{"formula": "RbIO3(11-20) (R3m)/SiC(100) (F-43m) junction, lattice match 2", "xc": "r²SCAN+rVV10", "smallest cross-interface atomic separation [Å]": 1.21}
{"formula": "CaZnF4(001) (I41/a) grown on SrN2O6(100) (Pa-3)", "xc": "r²SCAN+rVV10 with HSE06 band edges", "valence band offset of CaZnF4 with respect to SrN2O6 [eV]": -1.55, "conduction band offset of CaZnF4 with respect to SrN2O6 [eV]": 0.491}
{"formula": "Pm-3m KMgF3(110) on P42/mnm SnO2(100)", "xc": "r²SCAN+rVV10 with HSE06 band edges", "valence band offset of KMgF3 with respect to SnO2 [eV]": -2.29, "conduction band offset of KMgF3 with respect to SnO2 [eV]": 4.66}
{"formula": "Im-3m Na(110) on I41/amd MoB(001), fit 2", "xc": "r²SCAN+rVV10", "work of separation [J m⁻²]": 1.24, "smallest cross-interface atomic separation [Å]": 2.53, "contact potential difference [eV]": -1.75}
{"formula": "Mo(110) on TaN-ended Ta2N(10−11) (ε-Fe2N structure)", "xc": "r²SCAN+rVV10", "work of separation [J m⁻²]": 3.71, "work of adhesion (lesser of the work of separation and twice the metal surface energy) [J m⁻²]": 3.71, "equilibrium wetting angle θeq [deg]": 84.2, "separation between the metal and substrate slabs [Å]": 1.67}
{"formula": "monolayer PtSeTe stacked on monolayer Mo0.25W0.75Te2", "xc": "r²SCAN+rVV10", "interfacial binding energy (Eb) [meV/Å^2]": 15.7, "separation between the two sheets [Å]": 3.85, "interface dipole [eV]": 0.0856}
{"formula": "Cr(110) on Al-ended Ti3AlC2(0001) (312 MAX structure)", "xc": "r²SCAN+rVV10", "work of separation [J m⁻²]": 3.47, "work of adhesion (lesser of the work of separation and twice the metal surface energy) [J m⁻²]": 3.47, "separation between the metal and substrate slabs [Å]": 2.15}
{"formula": "BaTiO3(11-20) (R3m) grown on InP(110) (F-43m)", "xc": "r²SCAN+rVV10 with HSE06 band edges", "valence band offset of BaTiO3 with respect to InP [eV]": -3.19, "conduction band offset of BaTiO3 with respect to InP [eV]": -0.902}